Formula & Symmetry & System & Functional & Remark & ²⁷Al quadrupolar coupling constant [MHz] \\
\hline
alpha-Al2O3 & R-3c & C on O's site next to N on O's site, charge +1, spin 1, about C1 symmetry, nucleus: Al with 5 O at 1.84 to 2.00 Å and 1 C at 2.14 Å, 2.14 Å from the atom with the most spin & r2SCAN on HSE06 geometries & the ground state is unsure; the sign means little, as η is near 1 & 2.75 \\